1. PSc (P6₃/mmc), (112̄0) face, 3.7 Å thick layer: DFT-PBE (remark: doubtful: it includes the strain energy of another functional's geometry) surface energy 1.17 J/m²
2. GePtSiTi (Pmn2₁), (100) face, 7.2 Å thick layer: DFT-r2SCAN (remark: doubtful: it includes the strain energy of another functional's geometry) surface energy 1.65 J/m²
3. α′-CoFe, (110) face, 4.0 Å thick layer: EAM (force field) surface energy 1.75 J/m²
4. zinc-blende CdSe (F-43m), (110) surface, 13.2 Å film: LAK (remark: doubtful: it includes the strain energy of another functional's geometry) surface energy 0.40 J/m²
5. baddeleyite-type NNbO, (010) face, 10.0 Å thick layer: vdW-DF-cx (remark: doubtful: it includes the strain energy of another functional's geometry) surface energy 3.17 J/m²
6. AuCuSn₂ (P3̄m1), (101̄0) face, 7.3 Å thick layer: PET-OMAD-S (machine-learned potential) surface energy 0.75 J/m²
7. NZr₂ (P4₂/mnm), (001) face, 8.2 Å thick layer: DFT (LDA) (remark: doubtful: it includes the strain energy of another functional's geometry) surface energy 2.58 J/m²
8. Ta2NbGe3Si3 (C2), (001) surface, 6.7 Å film: DFT-PBEsol surface energy 2.32 J/m²
9. MgSeSrTe (R3m), (112̄0) face, 4.3 Å thick layer: DFT-PBE surface energy 0.34 J/m²
10. wurtzite TeZn, (112̄0) face, 10.7 Å thick layer: PET-MAD-S 1.6 (machine-learned potential) surface energy 0.32 J/m² [observed: TeZn (F-43m): surface energy = 0.56 J/m² ((110) face, fracture energy, fracture experiments)]
11. AuPd (R3̄m), (112̄0) face, 8.6 Å thick layer: DFT-PBE surface energy 1.31 J/m²
12. rammelsbergite (As₂Ni), (010) face, 11.5 Å thick layer: DFT-PBE surface energy 0.95 J/m²
13. AsGa₄P₂Sb (R3m), (112̄0) face, 10.2 Å thick layer: PBE+D3 (remark: doubtful: it includes the strain energy of another functional's geometry) surface energy 0.69 J/m²
14. monoclinic Ga₂O₃, (100) face, 18.2 Å thick layer: RPBE (remark: doubtful: it includes the strain energy of another functional's geometry) surface energy 0.39 J/m²
15. AsNbSi (P4/nmm), (100) face, 5.3 Å thick layer: DFT-PBE surface energy 1.92 J/m²
16. AuCu3-type Ga₃Lu, (111) face, 4.8 Å thick layer: DFT-PBEsol surface energy 1.15 J/m²